Calculations on one Ir adatom on free-standing monolayer h-BN with a tetravacancy (one N and its three neighbours removed) whose 6 rim atoms each hold one H with r²SCAN+rVV10 (remark: this method missed its lab check) yield an energy at the penetration transition state, referenced to the free atom of -0.40 eV, an energy at the through-sheet saddle point with respect to bulk iridium of 7.18 eV and an energy change from an adatom on the pristine sheet to the transition state for crossing the sheet of 0.66 eV.

Calculations on the reaction Si-CH3 + H2O → Si-OH + CH4 of one molecule with one Si-CH3 bond in amorphous Si36N22C28H54 (SiCN:H, [H] = 39 at.%) (for one representative 1.86 Å Si–C bond, attacked Si coordinated by 2 N and 2 C, leaving C by 3 H and 1 Si, at 110°, 110° and 113° to the breaking bond) with r²SCAN+rVV10 (remark: not checked against measurements; the glass is a bond-switching model) yield a pre-reactive complex energy relative to the separated reactants (free molecule and empty glass) of -0.52 eV.

With r²SCAN-D4//ωB97X-D3(BJ), we obtain for gaseous RuOI2⁻ (doublet, anion of: diiodooxoruthenium) an E_elec(S = 3/2) − E_elec(S = 1/2) of 0.09 eV.

With LDA on r²SCAN geometries, we obtain for the antiphase boundary with (110) as its boundary plane in boron nitride (BN) (F-43m) (laterally shifted from the ideal geometry, p = 2×10²⁰ cm⁻³) (remark: not checked against measurements) a fault energy per unit area of 5875 mJ/m².

Calculations on the gas-phase bond fission of NbOCl3 yielding NbOCl2 + Cl with r²SCAN-D4//ωB97X-D3(BJ) (remark: not checked against measurements) yield a dissociation energy at 0 K of 4.61 eV.

With r2SCAN, we obtain for an O atom (bonded to 2 In and 1 Ga; 3.40 Å from the defect) at an O vacancy (charge 0; the missing O was bonded to 3 In; nearest metals In at 1.7 Å, In at 1.9 Å, In at 2.0 Å, Zn at 3.1 Å and Zn at 3.4 Å) in amorphous InGaZnO4 of low density (4.75 g/cm³) (remark: such values missed their lab check; a learned potential made the glass) a ¹⁷O C_Q of 3.39 MHz and an EFG tensor asymmetry of 0.46.

Calculations on diffusion of the Sn_{Ga}-V_{Ga} complex in alpha-gallium(III) nitride (path: the lowest for long-range travel within one plane, charge -2) with PBEsol (remark: not checked against measurements) yield a barrier height for migration of 2.30 eV.

With PBE0-D3(BJ)//ωB97X-D3(BJ), we obtain for the gas-phase dissociative electron attachment e⁻ + SiH2(NMe3) → SiH2⁻ + NMe3 (remark: not checked against measurements) a reaction threshold energy from thermochemistry at 0 K of 0.22 eV.

With LC-ωPBE-D3(BJ)/SMD//B3LYP-D4 with no outer waters, we obtain for the aqueous equilibrium [Hf(OH)4(H2O)2] + C2H4O3 ⇌ [Hf(C2H2O3)(OH)2(H2O)3] + H2O (ligand, in any protonation state: glycolate) (remark: not checked against measurements, and ωB97M-V/SMD's mean absolute error on binding constants is 8.1 log units) a decadic logarithm of Keq at 25 °C of 5.3.

With transition-state theory on r²SCAN+rVV10, we obtain for the reaction O-H* + MoO2Cl2 → O-MoO2Cl* + HCl at a full inhibitor layer of methanesulfonic acid (bound by MeSO3H + OH* → CH3SO3* + H2O; 3.4 per nm²), less one molecule per cell, on amorphous SiO2 with 4.1 OH per 100 Å² of surface (10 Pa gas pressure, 1.45 nm² cell) (remark: not checked against measurements; one patch of a glass that a learned potential made; the slab has a lower form; with estimated vibrations) a base-10 logarithm of the per-site net rate in s⁻¹ at 250 °C, assuming no competing reactions of -3.1, a base-10 logarithm of the per-site net rate in s⁻¹ at 400 °C, assuming no competing reactions of -2.7 and a base-10 logarithm of the per-site net rate in s⁻¹ at 550 °C, assuming no competing reactions of -2.3.

With r²SCAN+rVV10, we obtain for the reaction [I]* + Hf(NMe2)4 → NMe2* + [I]Hf(NMe2)3 (Hf(NMe2)4 = tetrakis(dimethylamido)hafnium) at a full inhibitor layer of iodoethane (bound by EtI → C2H4* + I* + ½ H2; 2.7 per nm²) on bare W(110) (1.48 nm² cell) (remark: an unconfirmed saddle) a Bader atomic charge of the W atom taking part in the reaction, at the transition state of 0.24 e, a Bader atomic charge of the I atom taking part in the reaction, at the transition state of -0.47 e, a Bader atomic charge of the Hf atom taking part in the reaction, at the transition state of 2.37 e and a Bader atomic charge of the N atom taking part in the reaction, at the transition state of -1.16 e.

Calculations on H2O + Nb(O)(OH)2(ONb(O)(OH)2) → 2 Nb(O)(OH)3 (aqueous) (non-ionized species at 1 mol·L⁻¹ in pure water, solvent not modeled explicitly) with ωB97M-V/SMD//B3LYP-D4 (remark: checked against only a few measurements) yield a reaction Gibbs energy ΔrG at 25 °C of 4.1 kJ mol⁻¹ and a change in electronic energy on reaction of 26.4 kJ mol⁻¹.